crystal  space group  theory  shear modulus [GPa]  Young's modulus [GPa]
In3Mg  Pm-3m  r2SCAN meta-GGA  11  32
Pt3SrGe  P4/nmm  r2SCAN meta-GGA  55  146
Al3Ni2Gd  P6/mmm  r2SCAN meta-GGA  75  186
ReNb7Ba8O28  Cm  r2SCAN meta-GGA  13  37